When monoclinic SrCoSb2S5 (space group P2_1/c, No. 14) is calculated with r2SCAN, the calculated band gap is 1.02 eV.